Calculated properties

the gas-phase oxygen transfer Rh(acac)(cod) + N2O → RhO(acac)(cod) + N2, acac: acetylacetonate, cod: 1,5-cyclooctadiene by ωB97X-D3(BJ) -> q<sub>Hirshfeld</sub>(Rh) in the first reactant 0.34 e, N–O bond length (reacting bond, second reactant) 1.18 Å, MBO of the reacting N–O bond in reactant 2 1.74, N Hirshfeld charge (reaction site, second reactant) 0.22 e